Calculated properties

- GaCr4S8 [F-43m], (100) surface: PET-MAD, on structures that it relaxed and DFT didn't (remark: on (100), nearest to S) CH4 dissociation final-state energy E_FS (adjacent fragments, ML potential energies and geometries) 1.30 eV
- GeSi3 [P-4m2]: an optimally tuned hybrid (PBE-based) optimally tuned α_SR 23.8 %, spread of the Wannier function used for tuning 2.02 Å²